Y,Ta-codoped polar orthorhombic ZrO₂ (Pca2₁) with 6.25% Y and 6.25% Ta on the cation sites, (001) film, equibiaxial strain 0%, one SQS realization, cell contents Zr₂₈Y₂Ta₂O₆₄ by r²SCAN+rVV10 → cell volume normalized per cation site 34.02 Å3, average anion off-centring along the polar direction, relative to the fluorite sites 0.285 Å, mean biaxial stress (tension positive) 0.0 GPa
rock salt-type Al₀.₇₅Sc₀.₂₅N:Lu (4.17% of cations), fully relaxed, single Al₃₄Sc₁₂Lu₂N₄₈ SQS by r²SCAN+rVV10 → cell volume normalized per cation site 18.61 Å3
beryllium- and hafnium-codoped wurtzite AlN, with 16.7% and 16.7% of cation sites occupied, respectively, fully relaxed, single Al₃₂Be₈Hf₈N₄₈ SQS by r²SCAN+rVV10 → cell volume normalized per cation site 21.25 Å3, axial ratio c/a 1.547, u_avg (wurtzite internal parameter) 0.3905
calcium- and silicon-codoped wurtzite AlN, with 12.5% and 12.5% of cation sites occupied, respectively, zero stress, one Al₃₆Ca₆Si₆N₄₈ SQS supercell, coherent switching path through the planar layered-hexagonal structure by r²SCAN+rVV10 → cell volume per cation at the saddle point 20.65 Å3, c/a ratio at the transition state 1.264, theoretical electronic band gap (at the transition state) 2.77 eV
Al₀.₇₅Sc₀.₂₅N:B (8.33 cat%), layered hexagonal structure with the layers fixed flat, εxx = εyy = -3% referred to the wurtzite phase's (0001) plane, one SQS realization, Al₃₂Sc₁₂B₄N₄₈ by r²SCAN+rVV10 → cell volume normalized per cation site 20.02 Å3, axial ratio c/a 1.538, mean biaxial stress (tension positive) -32.3 GPa
w-GaN:Sc with Sc at 8.33% of cation sites, (0001) film, in-plane biaxial strain +2%, a single quasi-random Ga₄₄Sc₄N₄₈ configuration, best (lowest) unconstrained path found for reversing P in 48 f.u. by r²SCAN+rVV10 → cell volume per cation at the saddle point 23.99 Å3, c/a ratio at the transition state 1.585, theoretical electronic band gap (at the transition state) 2.15 eV
antipolar orthorhombic (Pbca) ZrO2 with Fe on 12.5% of the cation sites and compensating vacancies on 3.12% of the O sites, stress-free, one quasi-random Zr28Fe4O62 cell by r²SCAN+rVV10 → cell volume normalized per cation site 33.23 Å3, net spin moment per supercell from a spin-parallel start 20 μB
In,Nb-codoped polar orthorhombic ZrO₂ (Pca2₁) with 3.12% In and 3.12% Nb on the cation sites, zero stress, one Zr₃₀InNbO₆₄ SQS supercell, best unconstrained minimum-energy path found for switching 32 f.u. by r²SCAN+rVV10 → cell volume per cation at the saddle point 33.95 Å3, theoretical electronic band gap (at the transition state) 3.81 eV
layered hexagonal (held flat) ZnO with Mg on 50% of the cation sites, with the dopants filling whole columns along c, stress-free, Zn24Mg24O48 cell by r²SCAN+rVV10 → cell volume normalized per cation site 22.12 Å3, axial ratio c/a 1.234
w-GaN:La with La at 33.3% of cation sites, (0001) film, equibiaxial strain -3%, one SQS realization, cell contents Ga₃₂La₁₆N₄₈ by r²SCAN+rVV10 → cell volume normalized per cation site 27.52 Å3, axial ratio c/a 1.724, u_avg (wurtzite internal parameter) 0.3707, mean biaxial stress (tension positive) -5.0 GPa
polar Pca2₁ phase of Hf₀.₅Zr₀.₅O₂ with 3.12 cat.% Zn and compensating vacancies on 1.56% of O sites, (111) film, equibiaxial strain 0%, one SQS realization, cell contents Zr₁₆Hf₁₅ZnO₆₃ by r²SCAN+rVV10 → cell volume normalized per cation site 33.57 Å3, average anion off-centring along the polar direction, relative to the fluorite sites 0.271 Å, mean biaxial stress (tension positive) 0.5 GPa
polar Pca2₁ phase of HfO₂ with 6.25 cat.% Al and F on 3.12% of anion sites, zero stress, one Hf₃₀Al₂O₆₂F₂ SQS supercell, best unconstrained minimum-energy path found for switching 32 f.u. by r²SCAN+rVV10 → cell volume per cation at the saddle point 33.08 Å3, theoretical electronic band gap (at the transition state) 5.02 eV
wurtzite AlN with Hf on 6.25% of the cation sites and compensating vacancies on 2.08% of the cation sites, stress-free, one quasi-random Al44Hf3N48 cell, lowest unconstrained path found for polarization reversal in 48 formula units by r²SCAN+rVV10 → cell volume per cation at the saddle point 21.68 Å3, c/a ratio at the transition state 1.605, theoretical electronic band gap (at the transition state) 3.07 eV
rock salt ZnO with Ca on 25% of the cation sites, stress-free, one quasi-random Zn36Ca12O48 cell by r²SCAN+rVV10 → cell volume normalized per cation site 21.17 Å3
antipolar orthorhombic (Pbca) Hf0.5Zr0.5O2 with Ge on 6.25% of the cation sites, clamped to the polar phase's (001) plane at -3% biaxial strain, in its own lowest orientation, one quasi-random Hf15Zr15Ge2O64 cell by r²SCAN+rVV10 → cell volume normalized per cation site 32.66 Å3, mean biaxial stress (tension positive) -2.3 GPa
Ce-doped polar orthorhombic Hf₀.₅Zr₀.₅O₂ (Pca2₁) with Ce on 6.25% of cation sites, (111) film, +2% biaxial strain, Hf₁₅Zr₁₅Ce₂O₆₄ SQS cell, homogeneous polarization switching with polar and spacer layers interchanged by r²SCAN+rVV10 (remark: another path to the same state is lower) → cell volume per cation at the saddle point 36.43 Å3, theoretical electronic band gap (at the transition state) 2.45 eV
Ca-Ti co-doped h-BN-like AlN (16.7% Ca, 16.7% Ti of cation sites), constrained to be planar, fully relaxed, single Al₃₂Ca₈Ti₈N₄₈ SQS by r²SCAN+rVV10 → cell volume normalized per cation site 21.97 Å3, axial ratio c/a 1.258
polar Pca2₁ phase of ZrO₂ with 6.25 cat.% Gd and compensating vacancies on 1.56% of O sites, biaxially strained (+1%) (001) film, single Zr₃₀Gd₂O₆₃ SQS, coherent polarization reversal, O-crossing path through Pbcm (cation planes traversed) by r²SCAN+rVV10 (remark: 4f levels left out) → cell volume per cation at the saddle point 33.85 Å3, theoretical electronic band gap (at the transition state) 3.43 eV
polar Pca2₁ phase of HfO₂ with 12.5 cat.% Gd and compensating vacancies on 3.12% of O sites, (001) film, equibiaxial strain 0%, one SQS realization, cell contents Hf₂₈Gd₄O₆₂ by r²SCAN+rVV10 → cell volume normalized per cation site 34.07 Å3, average anion off-centring along the polar direction, relative to the fluorite sites 0.246 Å, mean biaxial stress (tension positive) 0.0 GPa
tetragonal (P42/nmc) Hf0.5Zr0.5O2, clamped to the polar phase's (011) plane at -3% biaxial strain, in its own lowest orientation, one quasi-random Hf16Zr16O64 cell by r²SCAN+rVV10 (remark: the tetragonal cell is distorted, and is tetragonal only on average) → cell volume normalized per cation site 34.84 Å3, mean biaxial stress (tension positive) 0.6 GPa
Mg-doped antipolar orthorhombic Pbca HfO₂ with 3.12% Mg on the cation sites and 1.56% charge-compensating O vacancies on the O sites, epitaxial constraint: polar phase (111), biaxial strain -3%, orientation of lowest energy for this phase, 1 SQS, Hf₃₁MgO₆₃ by r²SCAN+rVV10 → cell volume normalized per cation site 31.88 Å3, mean biaxial stress (tension positive) -12.2 GPa
polar Pca2₁ phase of ZrO₂ with 6.25 cat.% Al and F on 3.12% of anion sites, fully relaxed, single Zr₃₀Al₂O₆₂F₂ SQS by r²SCAN+rVV10 → cell volume normalized per cation site 33.74 Å3, average anion off-centring along the polar direction, relative to the fluorite sites 0.248 Å
polar Pca2₁ phase of ZrO₂ with 3.12 cat.% Sr and compensating vacancies on 1.56% of O sites, epitaxial constraint: polar phase (111), biaxial strain +1%, orientation of lowest energy for this phase, 1 SQS, Zr₃₁SrO₆₃ by r²SCAN+rVV10 → cell volume normalized per cation site 34.54 Å3, mean biaxial stress (tension positive) 3.2 GPa
rock salt-type AlN:Sc (4.17% of cations), fully relaxed, single Al₄₆Sc₂N₄₈ SQS by r²SCAN+rVV10 → cell volume normalized per cation site 16.71 Å3